Simulation summary

hexafluorobutadiene adsorbed on bare Rh(111), coverage 1.01 × 10¹⁴ cm⁻², molecular state; r2SCAN+rVV10; adsorption-induced deformation energy of the surface 0.17 eV; adsorbate strain energy (distortion/interaction analysis) 6.65 eV; adsorbate-surface interaction energy E_int at the adsorbed geometry -10.14 eV; nonlocal correlation contribution to the adsorption energy (dispersion) -0.73 eV